formula  symmetry  functional  result
NaMn$_{2}$AsTe  P4mm, tetragonal  r²SCAN+rVV10  calculated smallest direct gap 1.12 eV
NaF$_{3}$  R-3m, rhombohedral  PBE  average volume per atom 16.4 Å3/atom